Simulation summary

- tetragonal TaP4 (space group P4/mmm, No. 123): PBEsol (remark: doubtful) DOS near E_F (about ±0.4 eV) 0.354 states/eV per atom
- monoclinic HfZr2N3 (space group C2/m, No. 12), applied [100]–[010] shear of +2.25%: r²SCAN DOS near E_F (about ±0.4 eV) 0.303 states/eV per atom